DFT results

When the initial uptake of isopropoxodimethylaluminium after the inhibitor acetic acid (100 Pa; a layer with a one-molecule gap in each cell wherever it stays) on bare ruthenium(0001) versus amorphous Al₂O₃, OH coverage 7.2 nm⁻² (precursor partial pressure 10 Pa) is calculated with transition-state theory on optB88-vdW//r²SCAN+rVV10 (no better than guessing on published processes) (remark: r2SCAN+rVV10 missed its lab check on sticking probabilities; first steps on ideal surfaces, not a film's selectivity; one patch of a glass that a learned potential made; the limits are for a further step that takes 1 s or no time; the slab has a lower form; this approach missed its lab check on selectivity; uptake on Al2O3 may be too low; uptake on Ru(0001) may be too low), the lower limit of log10 of the uptake rate on Ru(0001) over that on Al2O3 (150 °C) is -0.8, the lower limit of log10 of the uptake rate on Ru(0001) over that on Al2O3 (350 °C) is 1.9, the upper limit of log10 of the uptake rate on Ru(0001) over that on Al2O3 (150 °C) is 5.6 and the upper limit of log10 of the uptake rate on Ru(0001) over that on Al2O3 (350 °C) is 4.3.